Computed values

m-zirconium dioxide, complex of Si substituting for Zr and an O vacancy, charge -1, spin 1/2, on the O site with 3 Zr at a mean 2.09 Å, about C1 symmetry, nucleus: Zr with 6 O at 2.03 to 2.20 Å, 3.45 Å from the atom with the most spin | PBEsol on HSE06 geometries (remark: the isotropic part is numerically unsure by about 3 MHz; the isotropic part lacks core polarization) | isotropic ⁹¹Zr hyperfine coupling a -12.5 MHz
ordered Hf0.5Zr0.5O2 (Pc, #7), complex of W substituting for Hf and an O vacancy, polar orthorhombic phase, Hf and Zr in alternate (001) planes, charge 0, spin 1, on the O site with 2 Hf and 2 Zr at a mean 2.19 Å, about C1 symmetry, nucleus: Zr with 6 O at 2.04 to 2.36 Å, 3.3 Å from the atom with the most spin | DD-PBE0 on HSE06 geometries (remark: hardly checked against measurements for such a metal; the isotropic part is numerically unsure by about 3 MHz; the isotropic part lacks core polarization) | isotropic ⁹¹Zr hyperfine coupling a 6.45 MHz